Relaxed structures from a DFT study of these cases:
- solid Sc(C9H15O2)3 (C9H15O2 has SMILES CCCCC(C(C)=O)=C(C)[O-]); molecular crystal, hypothetical packing copied from the Co analogue
- gaseous Sc(C9H15O2)3 (C9H15O2 has SMILES CCCCC(C(C)=O)=C(C)[O-]); hypothetical packing copied from the Co analogue

They can include metastable forms, forms that only their symmetry keeps from distorting, and reference structures, such as a clean host or a free molecule. Many lattices were held, and may come from another functional.

The crystal (Sc(C9H15O2)3), relaxed in rev-vdW-DF2 with the lattice free:
{"group": "P-1", "cell": {"a": 7.907, "b": 11.81, "c": 15.592, "alpha": 82.29, "beta": 77.99, "gamma": 79.34}, "sites": [["C", "2i", 0.0004, 0.4725, 0.2074], ["C", "2i", 0.0089, 0.2789, 0.5374], ["C", "2i", 0.0119, 0.8605, 0.794], ["C", "2i", 0.0524, 0.1614, 0.1146], ["C", "2i", 0.0666, 0.7687, 0.9448], ["C", "2i", 0.0721, 0.6483, 0.5372], ["C", "2i", 0.1029, 0.1539, 0.7594], ["C", "2i", 0.1263, 0.4172, 0.8127], ["C", "2i", 0.1442, 0.4396, 0.1289], ["C", "2i", 0.1831, 0.8399, 0.9753], ["C", "2i", 0.1976, 0.8155, 0.7528], ["C", "2i", 0.2101, 0.2442, 0.5148], ["C", "2i", 0.2251, 0.1138, 0.076], ["C", "2i", 0.2303, 0.9911, 0.5457], ["C", "2i", 0.2479, 0.3739, 0.7292], ["C", "2i", 0.2688, 0.0496, 0.4532], ["C", "2i", 0.2716, 0.6174, 0.513], ["C", "2i", 0.2723, 0.1706, 0.4381], ["C", "2i", 0.2838, 0.1256, 0.9773], ["C", "2i", 0.2952, 0.1544, 0.7549], ["C", "2i", 0.2982, 0.7689, 0.0376], ["C", "2i", 0.3403, 0.2211, 0.3533], ["C", "2i", 0.3657, 0.2587, 0.7427], ["C", "2i", 0.371, 0.3454, 0.3391], ["C", "2i", 0.3912, 0.6308, 0.2509], ["C", "2i", 0.4401, 0.6783, 0.9921], ["C", "2i", 0.4568, 0.7427, 0.2523], ["H", "2i", 0.0126, 0.2724, 0.9966], ["H", "2i", 0.0155, 0.5673, 0.5553], ["H", "2i", 0.0251, 0.6722, 0.4038], ["H", "2i", 0.0269, 0.2381, 0.7419], ["H", "2i", 0.036, 0.6958, 0.5966], ["H", "2i", 0.0443, 0.1218, 0.8269], ["H", "2i", 0.0507, 0.3487, 0.8464], ["H", "2i", 0.0534, 0.7996, 0.4431], ["H", "2i", 0.0613, 0.4851, 0.2625], ["H", "2i", 0.0737, 0.5998, 0.768], ["H", "2i", 0.0872, 0.0913, 0.7165], ["H", "2i", 0.0885, 0.4299, 0.0715], ["H", "2i", 0.0935, 0.0178, 0.5785], ["H", "2i", 0.0982, 0.9129, 0.0087], ["H", "2i", 0.1493, 0.6958, 0.9111], ["H", "2i", 0.1664, 0.3682, 0.6809], ["H", "2i", 0.1837, 0.1087, 0.9434], ["H", "2i", 0.1998, 0.7934, 0.6861], ["H", "2i", 0.2049, 0.4321, 0.8601], ["H", "2i", 0.2139, 0.7265, 0.0937], ["H", "2i", 0.2273, 0.3571, 0.1449], ["H", "2i", 0.2288, 0.5067, 0.1084], ["H", "2i", 0.2496, 0.4055, 0.3598], ["H", "2i", 0.252, 0.8971, 0.5423], ["H", "2i", 0.2566, 0.1979, 0.574], ["H", "2i", 0.261, 0.7408, 0.7909], ["H", "2i", 0.2623, 0.6508, 0.2315], ["H", "2i", 0.2665, 0.8796, 0.9173], ["H", "2i", 0.2698, 0.3237, 0.5011], ["H", "2i", 0.2767, 0.8852, 0.7459], ["H", "2i", 0.3085, 0.2145, 0.9536], ["H", "2i", 0.3107, 0.5618, 0.4584], ["H", "2i", 0.3156, 0.0112, 0.5874], ["H", "2i", 0.3274, 0.5695, 0.5691], ["H", "2i", 0.3279, 0.4409, 0.698], ["H", "2i", 0.3331, 0.6958, 0.4916], ["H", "2i", 0.3591, 0.828, 0.0662], ["H", "2i", 0.3764, 0.5832, 0.3171], ["H", "2i", 0.3845, 0.6114, 0.969], ["H", "2i", 0.4054, 0.0651, 0.9584], ["H", "2i", 0.421, 0.3667, 0.2687], ["H", "2i", 0.467, 0.3583, 0.3776], ["H", "2i", 0.4715, 0.3672, 0.9635], ["H", "2i", 0.4796, 0.2801, 0.0657], ["H", "2i", 0.4813, 0.5732, 0.2055], ["O", "2i", 0.0785, 0.0758, 0.2601], ["O", "2i", 0.3023, 0.9815, 0.3918], ["O", "2i", 0.3415, 0.8345, 0.2485], ["O", "2i", 0.3417, 0.0596, 0.1203], ["O", "2i", 0.3861, 0.0529, 0.7661], ["O", "2i", 0.3875, 0.167, 0.2836], ["Sc", "2i", 0.3439, 0.0097, 0.2537]]}

A free molecule (27 C, 45 H, 6 O and 1 Sc atoms), relaxed in rev-vdW-DF2:
79
pbc="F F F"
H 3.834 -0.847 -2.187
H 2.975 -0.033 -3.508
H 2.422 -1.642 -2.933
H 0.476 3.638 0.722
H 1.425 3.997 -0.76
H 2.256 3.49 0.721
H 3.335 -1.759 2.792
H 2.833 -1.548 4.502
H 3.477 -0.167 3.594
H -2.025 1.79 3.925
H -1.561 0.812 5.339
H -2.775 0.205 4.16
H -5.073 -0.529 -1.023
H -4.51 -1.043 -2.624
H -3.9 0.485 -1.906
H -1.007 -5.172 0.252
H -2.308 -5.362 -0.971
H -2.724 -5.12 0.736
H 3.384 5.547 -2.801
H 4.695 4.594 -2.069
H 4.981 5.477 -3.58
H 1.373 4.547 3.461
H 3.118 4.446 3.129
H 2.54 4.63 4.8
H -4.987 -4.357 -5.463
H -5.964 -5.803 -5.123
H -4.201 -5.846 -4.896
H 3.504 2.898 -1.143
H 4.026 1.524 -2.093
H 0.331 0.418 5.908
H 1.993 0.228 5.393
H -4.41 -4.347 -0.737
H -5.164 -2.873 -1.302
H 4.649 3.016 -4.043
H 3.412 4.008 -4.819
H 2.052 2.162 3.003
H 3.239 2.238 4.316
H -6.183 -4.147 -3.241
H -5.408 -5.63 -2.678
H 1.821 3.498 -2.928
H 2.306 2.083 -3.855
H 1.417 2.591 5.979
H 0.216 2.63 4.681
H -3.149 -4.541 -2.919
H -3.917 -3.063 -3.487
O 1.035 -0.856 -1.109
O 0.255 1.256 0.348
O 1.205 -1.205 1.833
O -1.257 -0.297 2.269
O -2.093 -0.493 -0.62
O -0.947 -2.749 0.254
C 1.918 -0.058 -1.594
C 1.196 1.882 -0.259
C 1.473 -0.741 2.998
C -0.792 0.127 3.39
C -3.043 -1.258 -1.02
C -1.985 -3.335 -0.223
C 2.07 1.295 -1.209
C 0.562 0.007 3.791
C -3.063 -2.665 -0.85
C 2.836 -0.675 -2.626
C 1.343 3.341 0.118
C 2.86 -1.076 3.507
C -1.836 0.763 4.279
C -4.197 -0.548 -1.693
C -2.006 -4.838 -0.053
C 4.237 4.885 -3.027
C 2.329 4.143 3.834
C -5.098 -5.216 -4.783
C 3.143 2.144 -1.86
C 1.026 0.652 5.083
C -4.237 -3.466 -1.377
C 3.781 3.669 -3.836
C 2.257 2.624 3.985
C -5.263 -4.753 -3.336
C 2.685 2.845 -3.152
C 1.181 2.182 4.979
C -4.072 -3.939 -2.831
Sc -0.327 -0.769 0.467

A free molecule (27 C, 45 H, 6 O and 1 Sc atoms), relaxed in rev-vdW-DF2:
79
pbc="F F F"
H -3.179 0.773 -2.48
H -2.429 -0.386 -3.615
H -2.241 1.354 -3.892
H 3.483 0.92 -1.792
H 2.759 1.765 -3.194
H 3.005 0.013 -3.262
H 0.796 -4.052 -1.464
H -0.866 -3.787 -0.862
H 0.298 -4.781 0.073
H 4.276 -1.535 1.99
H 3.362 -2.393 3.24
H 3.362 -0.602 3.214
H 0.281 4.206 3.864
H -0.991 4.978 2.9
H 0.558 4.506 2.126
H -3.284 0.198 4.64
H -3.875 -0.447 3.083
H -4.38 1.18 3.65
H 0.405 -3.86 -5.596
H 1.109 -3.964 -3.969
H -0.579 -4.457 -4.239
H 4.977 -1.628 -2.551
H 4.161 -2.503 -3.87
H 5.385 -3.327 -2.879
H -5.101 6.463 3.385
H -5.996 6.365 4.919
H -6.275 5.155 3.646
H -0.499 0.451 -4.818
H 1.196 0.869 -4.668
H 3.416 -3.842 1.546
H 2.455 -4.541 0.257
H -3 2.51 5.012
H -1.847 3.801 4.759
H -0.517 -2.188 -3.163
H -1.19 -2.075 -4.798
H 2.639 -2.323 -1.871
H 3.05 -4.015 -2.2
H -3.648 5.519 5.233
H -4.814 4.219 5.49
H 1.738 -1.521 -4.071
H 1.029 -1.33 -5.679
H 4.807 -3.951 -0.424
H 4.458 -2.241 -0.13
H -4.427 3.41 3.133
H -3.266 4.707 2.877
O -1.308 0.731 -0.973
O 1.343 0.751 -0.686
O -0.283 -1.696 0.174
O 1.337 -0.479 1.909
O -0.064 2.221 1.615
O -1.809 0.239 2.017
C -1.071 0.576 -2.227
C 1.371 0.656 -1.964
C 0.601 -2.626 0.162
C 2.12 -1.478 1.714
C -0.724 2.845 2.523
C -2.341 1.024 2.883
C 0.226 0.454 -2.781
C 1.863 -2.533 0.804
C -1.855 2.317 3.192
C -2.302 0.583 -3.109
C 2.736 0.842 -2.591
C 0.184 -3.889 -0.563
C 3.354 -1.503 2.591
C -0.196 4.22 2.869
C -3.548 0.462 3.602
C 0.188 -3.721 -4.525
C 4.555 -2.602 -2.847
C -5.502 5.766 4.139
C 0.419 0.199 -4.264
C 2.919 -3.6 0.592
C -2.57 3.159 4.23
C -0.263 -2.29 -4.234
C 3.473 -3.05 -1.865
C -4.394 4.887 4.716
C 0.803 -1.257 -4.598
C 3.997 -3.198 -0.436
C -3.687 4.045 3.655
Sc -0.173 0.335 0.724
